| crystal | method | remark | result |
|---|---|---|---|
| Bi single atom + V_S(top) in free-standing 1H-MoS$_2$ monolayer | rev-vdW-DF2 on r2SCAN+rVV10 geometries | not checked against measurements | barrier to pass through the sheet from where it lands (from above) 8.20 eV; barrier to pass through the sheet from where it lands (from below) 5.65 eV |
| Li adatom (single atom) on defect-free freestanding graphene | rev-vdW-DF2 on r2SCAN+rVV10 geometries | not checked against measurements | barrier to pass through the sheet from where it lands 7.52 eV |
| single Nb atom on freestanding pristine monolayer 1T-HfS$_2$ | HSE06+rVV10 on r2SCAN+rVV10 geometries | not checked against measurements | barrier to pass through the sheet from where it lands 3.17 eV |
| one Pt atom on defect-free freestanding single-layer InSe | HSE06+rVV10 on r2SCAN+rVV10 geometries | not checked against measurements; a trap on the path costs more to leave | barrier to pass through the sheet from where it lands 0.64 eV |
| Ca atom adsorbed on divacancy-defective free-standing graphene | rev-vdW-DF2 on r2SCAN+rVV10 geometries | not checked against measurements | barrier to pass through the sheet from where it lands 3.25 eV |
| single Cd atom on freestanding 1H-phase WS$_2$ monolayer with two S vacancies on opposite faces at nearest sites | RPBE on r2SCAN+rVV10 geometries | not checked against measurements | barrier to pass through the sheet from where it lands 6.10 eV |
| single Zr atom on freestanding 1H-phase MoS$_2$ monolayer with two S vacancies on opposite faces at nearest sites | HSE06+rVV10 on r2SCAN+rVV10 geometries | not checked against measurements | barrier to pass through the sheet from where it lands 3.68 eV |
| Sc adatom (single atom) on defect-free freestanding graphene | HSE06+rVV10 on r2SCAN+rVV10 geometries | not checked against measurements; assumes that the spin changes freely | barrier to pass through the sheet from where it lands 7.76 eV |
| single Mg atom on freestanding monolayer h-BN with one B vacancy | r2SCAN+rVV10 | not checked against measurements; leaving the opening costs more | barrier to pass through the sheet from where it lands 1.27 eV |
| one Au atom on free-standing pristine monolayer 1T-PtSe2 | HSE06+rVV10 on r2SCAN+rVV10 geometries | not checked against measurements | barrier to pass through the sheet from where it lands 2.46 eV |
| isolated Cr atom on unsupported graphene with a 21.8° tilt GB made up of five- and seven-membered rings | RPBE on r2SCAN+rVV10 geometries | not checked against measurements | barrier to pass through the sheet from where it lands 4.29 eV |
| Ag adatom on freestanding pristine 1H-MoS$_2$ monolayer, biaxially stretched by 6% | RPBE on r2SCAN+rVV10 geometries | not checked against measurements | barrier to pass through the sheet from where it lands 2.65 eV |
| one Ta atom on defect-free freestanding single-layer GaS | r2SCAN+rVV10 | not checked against measurements; a trap on the path costs more to leave | barrier to pass through the sheet from where it lands 0.08 eV |
| single Sb atom adsorbed on a free-standing 1H-MoS$_2$ monolayer containing one substitutional Re at one Mo site | RPBE on r2SCAN+rVV10 geometries | not checked against measurements; a trap on the path costs more to leave | barrier to pass through the sheet from where it lands 6.16 eV |
| one Ga atom on free-standing graphene with a single C vacancy whose 3 rim atoms are replaced by N | HSE06+rVV10 on r2SCAN+rVV10 geometries | not checked against measurements; leaving the opening costs more | barrier to pass through the sheet from where it lands 2.91 eV |
| one In atom on free-standing pristine monolayer 1T-TiS2 | r2SCAN+rVV10 | not checked against measurements; assumes that the spin changes freely | barrier to pass through the sheet from where it lands 4.42 eV |